Simulation summary

[PBEsol] Zn5S2Te3 (I-4m2): hole mass (harmonic mean over directions) = 0.233 m_e, shear modulus (Hill average) = 26.82 GPa, Young's modulus (Hill average) = 69.94 GPa, elastic constant C11 = 104.3 GPa, elastic constant C12 = 29.32 GPa
[AM05] Ti2N2O (Cmc2_1) (remark: doubtful): hole mass (harmonic mean over directions) = 1.980 m_e